{"compound": "KYIrO4", "space_group": "I4mm", "method": "GGA-PBE", "net magnetic moment [μB per atom]": 0.00}
{"compound": "CoF2", "space_group": "P42/mnm", "system": "-2.4% biaxial strain in the (001) plane", "method": "PBE+U", "net magnetic moment [μB per atom]": 0.00}
{"compound": "Cs2RbCo2F9", "space_group": "P63/mmc", "method": "r2SCAN meta-GGA", "net magnetic moment [μB per atom]": 0.57}
{"compound": "H2NiO2", "space_group": "P-3m1", "system": "+1.5% biaxial strain in the (0001) plane", "method": "rev-vdW-DF2", "net magnetic moment [μB per atom]": 0.40}